Calculated properties

formula, method, valence offset (film less substrate) [eV], conduction offset (film less substrate) [eV]
Fm-3m PbTe(110) on I-42d ZnGeP2(110), r2SCAN+rVV10 with HSE06 band edges, 0.126, -1.36
orthorhombic GeS(001)/tetragonal InGaSb2(100) [zincblende (110)] interface, r2SCAN+rVV10 with HSE06 band edges, -0.447, 1.13